DFT results

Crystal  Case  Functional  Remark  Result
extra O atom at an interstitial site near the amorphous HfO<sub>2</sub>/amorphous InGa<sub>3</sub>Zn<sub>2</sub>O<sub>8</sub> interface  d = 0.1 Å into a-HfO<sub>2</sub> (interface 2), coordination 1 In + 2 O for charge +2 and 2 Ga + 1 In + 1 Zn for charge -2  HSE  one site in one model; the defect moves or rebonds away from this site; its depth differs with its charge; this method missed its lab check  thermodynamic charge-state transition energy (+1/0) measured from the valence band top of amorphous InGa<sub>3</sub>Zn<sub>2</sub>O<sub>8</sub> 1.10 eV; E<sub>c</sub> − E(+1/0), amorphous InGa<sub>3</sub>Zn<sub>2</sub>O<sub>8</sub> 1.76 eV; thermodynamic charge-state transition energy (+1/0) measured from the valence band top of amorphous HfO<sub>2</sub> 0.97 eV; E<sub>c</sub> − E(+1/0), amorphous HfO<sub>2</sub> 4.59 eV
N on O's site near the interface of amorphous Al2O3 on amorphous InGa3Zn2O8  2.5 Å into the amorphous InGa3Zn2O8 from interface 1, at a site bonded to 2 Ga + 2 Zn  TASK  one site in one model; includes a wider rearrangement of the stack; not converged with the cell's size; an unsure charge correction; the same calculation in HSE06 missed its lab check  thermodynamic charge-state transition energy (+5/-1) measured from the valence band top of amorphous InGa<sub>3</sub>Zn<sub>2</sub>O<sub>8</sub> 1.25 eV